Within ωB97M-V//r²SCAN+rVV10, the etch step *TiCl2 + *O + HF(g) + H2O(g) → *TiCl2-F + *O-H + H2O(g), where F is shared with Ti (HF splitting its H-F bond over TiCl2 and O, with H2O as the proton's relay) on chlorinated (110) surface of rutile TiO2 bearing 2.6 Cl/nm² at terminal sites and 2.6 Cl/nm² at bridging sites (at a site where one Ti atom starts bonded to O at 1.83, O at 1.84, O at 1.96, O at 2.01, Cl at 2.47, Cl at 2.50 Å, 1.15 nm² cell) (remark: not checked against measurements; a barrierless path may exist; a higher saddle may lie on the way; includes the strain of a crowded layer; other bonds change too; sensitive to the slab's thickness; the barrier may be largely the molecule's release from another site; the saddle covers only a later part of the step) is found to have an overall barrier (largest rise from any state to a later one, desorption included) of 1.64 eV.

The reaction GeH3* + H* → GeH2* + H2(g) (elimination from an adsorbed fragment; the group's H leaves with the other site's H) at the two atoms of one dimer (Ge-GeH3 and Ge-H) on otherwise H-passivated Si(001)-2×1 surface (2.36 nm² cell) was studied in RPBE//r²SCAN+rVV10 (remark: not checked against measurements; the path ends above the lowest product, and the step's own rise may be far lower; the path's product lies well above the lowest), where its overall barrier (largest rise from any state to a later one, desorption included) equals 1.84 eV.

inward diffusion of F at the Al-terminated θ-CuAl2(001) surface (the most weakly bound atom of an adsorbed layer of 9.6 F atoms/nm² (7 per cell), with the others left on the surface, from its most stable site on the surface to that up to 2.15 Å deep) was studied in r²SCAN+rVV10 on rescaled rev-vdW-DF2 geometries (remark: not checked against measurements; the layer reconstructs the surface, and other reconstructions may be lower; a whole plane shifted sideways, so it may depend on the slab's size; the saddle leads to a state with a displaced host atom), where its overall barrier (without zero-point energy) equals 1.55 eV.

Within BEEF-vdW on rescaled rev-vdW-DF2 geometries, hydrogen in-diffusion at Pd(111) (the most weakly bound atom of an adsorbed layer of 15.1 H atoms/nm² (9 per cell), with the others left on the surface, from its most stable site on the surface to that up to 2.15 Å deep) (remark: not checked against measurements) is found to have an overall barrier (without zero-point energy) of 0.38 eV.

nitrogen in-diffusion at Rh(100) (the most weakly bound atom of an adsorbed layer of 5.2 N atoms/nm² (3 per cell), with the others left on the surface, from its most stable site on the surface to that up to 2.15 Å deep) was studied in rev-vdW-DF2 (remark: not checked against measurements), where its overall barrier (without zero-point energy) equals 1.50 eV, its zero-point correction to the barrier equals 0.01 eV and its rate prefactor (300 °C) equals 4.2e+12 s⁻¹.

The reaction O-In(acac)2* + H2O → O-In(OH)(acac)* + Hacac (co-reactant's ligand exchange; following O-H* + In(acac)3 → O-In(acac)2* + Hacac; the grafted In is bonded to one O and one OH of the surface) on OH-terminated α-cristobalite SiO2(101) with 4.9 OH nm⁻² as single silanols (1.63 nm² cell) was studied in rev-vdW-DF2//r²SCAN+rVV10 (remark: r2SCAN+rVV10 missed its lab check on barriers; a higher saddle may lie on the way; a lower path may exist; the path ends above the lowest product, and the step's own rise may be far lower), where its overall barrier (largest rise from any state to a later one, desorption included) equals 2.11 eV.

The ligand transfer F* + Hacac → acac* + HF, which hands acac to a top Ga atom (originally bonded to 5 F) on GaF3 in amorphous form (1.39 nm² cell) was studied in r²SCAN+rVV10 (remark: this method missed its lab check on barriers; a lower path may exist; one site of one small amorphous model; other bonds change too; the product has a lower form), where its overall barrier (largest rise from any state to a later one, desorption included) equals 1.66 eV.

The reaction O-H* + Hf(NMe2)4 → O-Hf(NMe2)3* + HNMe2 (first ligand exchange) on hydroxylated hexagonal-phase La2O3 (0001) (OH coverage = 10.0 nm⁻²) (1.20 nm² cell) was studied in r²SCAN+rVV10 (remark: this method missed its lab check on barriers; the path ends above the lowest product, and the step's own rise may be far lower), where its overall barrier (largest rise from any state to a later one, desorption included) equals 0.60 eV.